Simulation summary

r2SCAN run on spinel manganese thiochromite (Fd-3m) finished: calculated minimum direct energy gap = 1.48 eV
B3LYP run on Li(H2SeO3)(HSeO3) (lithium trihydrogen selenite) (Pc) (remark: it relaxed far from the starting structure) finished: calculated minimum direct energy gap = 6.29 eV [expt.: optical gap = 4.9 eV (single crystal, 293 K, optical absorption edge)]
vdW-DF3-opt2 run on Lu2O3 (lutetium sesquioxide) (Ia-3) finished: calculated minimum direct energy gap = 3.54 eV [expt.: band gap = 5.8 eV (cubic)]
evGW0 run on RbY(TeO3)2 (Pnma), on the r2SCAN structure finished: calculated minimum direct energy gap = 5.62 eV
LC-ωPBE run on double perovskite barium magnesium tungstate (Fm-3m), geometry: r2SCAN finished: calculated minimum direct energy gap = 9.85 eV
r²SCANh run on Mn2Mo3O8 (P6_3mc), r2SCAN+U relaxed structure finished: calculated minimum direct energy gap = 2.28 eV
HSE06 run on SrMn2As2 (P-3m1) finished: calculated minimum direct energy gap = 1.85 eV
G0W0 from r²SCAN, plus r²SCAN's shift by spin-orbit coupling run on BiCdO2Cl (P2_1/m), geometry optimized at the r²SCAN+rVV10 level finished: calculated minimum direct energy gap = 4.64 eV